Task: estimate the HSE06+D3 result for Mo2SSe2Te [No. 6] (+2% biaxial strain parallel to (001), zero out-of-plane strain).
Answer: calculated bandgap energy 1.19 eV

Task: estimate the HSE06+D3(BJ) result for Zr2PbGeS6Se2 [Cm] (at 1.5 GPa).
Answer: calculated bandgap energy 0.98 eV

Task: estimate the v2-sregTM result for Cs3RbS2 [P-4m2].
Answer: calculated bandgap energy 1.72 eV

Q: What does revM11 give for CsRbLa2O4 [P-6m2] (+3% biaxial strain in the (0001) plane, other dimensions held)?
A: The calculated bandgap energy is 9.39 eV.

Task: estimate the MN15 result for Te2Se [No. 160].
Answer: calculated bandgap energy 1.79 eV

Q: What does HSE06+D3(BJ) give for ZrTiSe2Te2 [No. 156] (under uniaxial strain of -0.5% in the [11-20] direction)?
A: The calculated bandgap energy is 0.00 eV.

Q: What does GGA-PBEsol give for KNaZn2Sb2 [P-3m1]?
A: The calculated bandgap energy is 0.63 eV.

Task: estimate the HSE result for PdAlO2 [No. 194].
Answer: calculated bandgap energy 0.00 eV